Calculated properties

According to r2SCAN meta-GGA, the (116) Ni5Zn2Si surface in I4/mmm, No. 139 (spin polarisation off) has a work function of 4.6 eV. According to r2SCAN meta-GGA, the (112) MnCoAs surface in Pnma, No. 62 has a work function of 4.4 eV. According to r2SCAN meta-GGA, Li2Pd3Cu3 in Pmmm has a net spin moment of 0.0 μB per atom. At the r2SCAN+rVV10 level, the (001) InAsS4 surface in I-4, No. 82 shows a surface energy γ of 0.4 J m⁻². According to HSE06 with spin-orbit coupling where it matters, at 300 K, AgTe in Pnma, No. 62 has a hole density-of-states effective mass (HSE06) of 0.99 m₀. At the r2SCAN meta-GGA level, CuSbTe in Pnma, No. 62 shows a modulus of rigidity of 24 GPa and a Young's modulus (Y) of 61 GPa. According to HSE06 hybrid DFT, a neutral O vacancy in Al4B6O15 in R3 (O-rich) has a formation enthalpy of 6.5 eV. At the the study of a defect (r2SCAN, against HSE06's band edges) level, H in an interstitial position in CsAg3S2 in C2/m, No. 12 shows a defect formation energy at mid-gap under the most favorable growth conditions of 1.05 eV. At the r2SCAN meta-GGA level, the (130) surface of NbMoB in Cmcm shows a work function of 4.0 eV. According to r2SCAN meta-GGA, Ni5GeAs in P4/mmm, No. 123 has a crystallographic density Dx of 8.78 g/cm³, an energy relative to competing phases of 11 meV atom⁻¹, a crystal binding energy relative to isolated atoms of 4.52 eV per atom and a density of states at the Fermi level of 0.60 per eV per atom. According to an optimally tuned hybrid (PBE-based, with a spin-orbit correction), BeCdSi2P4 in I-4, No. 82 has a calculated Eg^dir − Eg (optimally tuned hybrid) of 0.03 eV. At the r2SCAN meta-GGA level, Cu2InBSe4 in I-42m shows a mean atomic volume of 20 Å^3/atom. According to r2SCAN meta-GGA, the (102) NbVCo surface in Amm2, No. 38 has a surface energy γ of 2.8 J m⁻². At the r2SCAN meta-GGA level, Hf15Ti16FeAl16 in P-3m1, No. 164 (spin polarisation off) shows a mean atomic volume of 18 Å^3/atom. At the r2SCAN meta-GGA level, the (211) Ho2Sn2O7 surface in Fd-3m, No. 227 (remark: may be polar) shows a surface energy γ of 2.0 J m⁻². At the r2SCAN+rVV10 level, the (210) ScNiZn surface in Pnma, No. 62 (spin polarisation off) shows a surface energy γ of 1.6 J m⁻².